Simulation summary

Within CCSD(T)//ωB97X-D3(BJ), gaseous Rh(OMe) (name: methoxorhodium) (remark: not checked against measurements) is found to have a VIE of 7.97 eV, an adiabatic ionization potential with rearrangement of the cation of 6.94 eV and a vertical first electron affinity of 1.03 eV.
Within RPBE at r²SCAN's lattice, a H interstitial in diamond (C) (charge -1, D3d symmetry, local vibrational mode: the highest of 2) (remark: rough, as the stretch pulls hard on its neighbours) is found to have a harmonic vibrational frequency of 2451 cm⁻¹.
Within RPBE//rev-vdW-DF2, the reaction MoH2Cp2(g) + Si2Cl6(g) + 3 H2(g) → MoSi2(s) + 2 CpH(g) + 6 HCl(g) (remark: this method missed its lab check, putting depositions too far uphill) is found to have a ΔE$_{el}$ for the reaction of 2.50 eV, a reaction free energy at 200 °C with each gas at 1 bar of 0.29 eV, a reaction free energy at 300 °C with each gas at 1 bar of -0.18 eV and a reaction free energy at 400 °C with each gas at 1 bar of -0.64 eV.
Al(C$_2$H$_5$)$_3$ + HCl → Al(C$_2$H$_5$)$_2$Cl + C$_2$H$_6$ (gas-phase protonolysis) was studied in transition-state theory with Eckart tunneling on ωB97M-V//ωB97X-D3(BJ) (remark: this method missed its lab check on rates; overstated, as the saddle lies below the reactants), where its log₁₀[k$_∞$(100 °C)/(cm³ molec⁻¹ s⁻¹)] equals -12.7, its log₁₀[k$_∞$(200 °C)/(cm³ molec⁻¹ s⁻¹)] equals -12.7, its log₁₀[k$_∞$(300 °C)/(cm³ molec⁻¹ s⁻¹)] equals -12.8 and its log₁₀[k$_∞$(400 °C)/(cm³ molec⁻¹ s⁻¹)] equals -12.8.
Within transition-state theory on RPBE//r²SCAN+rVV10, the ligand transfer F* + BCl3 → Cl* + BFCl2, which hands Cl to a top Hf atom (originally bonded to 6 F) on (100) HfF$_4$ surface (surface unit cell of 1.52 nm²) (remark: r2SCAN+rVV10 missed its lab check on barriers) is found to have a log10(rate/s⁻¹) per free site, from the gas at 1 Torr and 150 °C of -7.7, a log10(rate/s⁻¹) per free site, from the gas at 1 Torr and 250 °C of -6.1 and a log10(rate/s⁻¹) per free site, from the gas at 1 Torr and 350 °C of -4.9.
Within DFT (PBEsol), the band of the umbrella of CH3 bonded to Si (one mode per cell) at the reacting site after the step SiH3CH3(g) → SiH2CH3* + H* (at neighbouring atoms of two dimers in one row (bare Si and bare Ge)) on clean Si(001)-2×1 (2.4 nm² cell) (remark: the product may have lower forms) is found to have a harmonic frequency of 1204 cm⁻¹.
Within r²SCAN+rVV10, P21/c HfO$_2$ with 6.25% of the cations replaced by Nd, charge-balanced by O vacancies at 1.56% site concentration (on a (001) polar-phase template at +2% epitaxial strain, in its own energetically favored orientation, one Hf$_{30}$Nd$_2$O$_{63}$ quasirandom configuration) is found to have a lattice parameter β of the monoclinic cell of 99.3 deg, a cell volume normalized per cation site of 34.98 Å³ and a σ$_∥$ (mean in-plane stress, tensile positive) of -0.4 GPa.
the gas-phase EI fragmentation GeH$_3$(SH) + e⁻ → [GeH$_2$(SH)]⁺ + H + 2e⁻ was studied in CCSD(T)//ωB97X-D3(BJ) (remark: not checked against measurements), where its thermochemical threshold E$_{th}$(0 K) equals 10.82 eV.
An O atom (bonded to 1 In, 1 Ga and 1 Zn at 1.82 to 2.08 Å) in amorphous In-Ga-Zn-O (In:Ga:Zn = 3:2:1) (no defects, quench #1) was studied in HSE06 on r²SCAN geometries (remark: such values missed their lab check; a learned potential made the glass), where its ¹⁷O QCC (C_Q) equals 5.95 MHz.
Within r2SCAN meta-GGA, an O atom (bonded to 2 Ga and 1 Zn; to 1 In, 2 Ga and 1 Zn without the defect; 2.67 Å from the defect) at interstitial H (charge -1; as a hydroxyl; nearest metals Zn at 2.6 Å, In at 2.7 Å, Ga at 2.7 Å, Zn at 2.8 Å and Ga at 2.9 Å) in a-InGaZnO$_4$ (low density, 4.75 g/cc) (remark: not checked against measurements; a learned potential made the glass; metals trap two of the electrons, and in HSE06 such forms are almost never as stable as charge +1; includes a lasting rearrangement of the glass; without the cell's charged background, about 0.2 eV higher per unit of positive charge; with the core hole its sign may differ) is found to have an initial-state contribution to the O 1s binding energy shift from the average over O atoms in the defect-free film of 0.31 eV and an initial-state O 1s core-level binding energy shift relative to the same atom in the defect-free structure of -0.34 eV.
One impact of a neutral 6.8 eV Xe atom on adsorbate-free Pt(111) (incident axis tilted 45° from the surface normal, two top-layer Pt atoms 1.61 and 0.84 Å off axis, slab T = 0 K, depth from the top host atom (+ below, − above)) was studied in r²SCAN molecular dynamics (remark: one trajectory, not a mean), where its E$_k$(projectile) at t = 135.5 fs equals 4.15 eV, its E$_k$(projectile) at t = 186.9 fs equals 4.61 eV, its E$_k$(projectile) at t = 236.4 fs equals 4.74 eV, its E$_k$(projectile) at t = 310.3 fs equals 4.72 eV and its E$_k$(projectile) at t = 359.8 fs equals 4.67 eV.
Within rev-vdW-DF2, a parallel bilayer of CdI2-type ZnCl2 on H-MoTe2 in AbA BcA stacking (sites lettered from the bottom, anions in capitals, strained to a common lattice) (remark: not checked against measurements) is found to have a valence-band maximum (VBM) vs. vacuum above the slab of -4.996 eV and a conduction-band minimum (CBM) measured from the upper-surface vacuum level of -3.866 eV.
NF$_3$ adsorbed on α-cristobalite SiO$_2$(101) with 2.4 –OSi(CH3)3 and 2.4 –OH per nm² (coverage 0.61 per nm², reacted: split into CH3NF2 (with CH3 from the surface, unbound) and F (on Si), 1 F-N bond opened) was studied in RPBE-D3//r²SCAN+rVV10 (remark: not checked against measurements; one of several forms of this termination; other products may be lower), where its adsorption energy of the reacted state relative to the gas-phase molecule (negative if exothermic) equals -3.36 eV.
Within r²SCAN ΔSCF on HSE06 geometries, an Al atom (bonded to 3 O at 1.78 to 1.83 Å and 1 Hf at 3.04 Å; 1.6 Å from the defect's centre; 0.2 Å into the amorphous HfO2 from the interface) at an O vacancy (charge 0; 1.7 Å into the amorphous HfO2 from the interface) in a stack of amorphous HfO2 on amorphous Al2O3 (remark: atoms' shifts narrowly missed their lab check; one small model of the interface; the frozen core made Al's shifts 12% off in test molecules; the band offset between the layers probably has the wrong sign) is found to have an E$_B$ − ⟨E$_B$⟩ for Al 2p (average taken inside the amorphous Al$_2$O$_3$ without the defect) of -0.82 eV.
F migration by the interstitial mechanism in NiAl (space group Pm-3m) was studied in PBEsol on rescaled r²SCAN geometries (remark: not checked against measurements), where its migration energy for three-dimensional diffusion excluding zero-point energy equals 0.23 eV and its migration energy E$_m$ for three-dimensional diffusion including r2SCAN ZPE equals 0.21 eV.
interfacial O in the Ir(111)/Ti-TiN(111) coincidence interface (Ti-terminated TiN) (preferred site, area per solute 1.02 nm², surface cell ratio 16:13, relative rotation 13.9°, residual TiN strain 0.8% / 0.8%) was studied in r2SCAN meta-GGA (remark: an idealized interface, with no sites tried inside the TiN), where its smallest O-Ti spacing around the O solute equals 1.88 Å, its smallest O-Ir spacing around the O solute equals 1.94 Å, its smallest O-N spacing around the O solute equals 2.49 Å, its Bader charge of the O solute equals -1.18 e and its atomic volume of the O solute (Voronoi) equals 9.5 Å³.